Mg2ZnO3 (#164), +1.6% strain applied along the [1-100] axis by DFT-PBE -> mean electron effective mass 0.29 electron masses